Simulation summary

r²SCAN+rVV10//rev-vdW-DF2 gives *Ti(NH3)Br2 → *Ti(NH2)Br2 + *H on the N/Ti-terminated TiN(100) facet (remark: this method puts whole depositions too far uphill) a reaction energy at infinite separation of the adsorbed species of -0.54 eV.
RPBE gives B migration along a Σ3 [1-10](111) symmetric tilt boundary of bcc-Mo (remark: the same calculation in r2SCAN missed its lab check) a B_i migration barrier, [1-10] direction of 1.75 eV and a B_i migration barrier, [11-2] direction of 1.79 eV.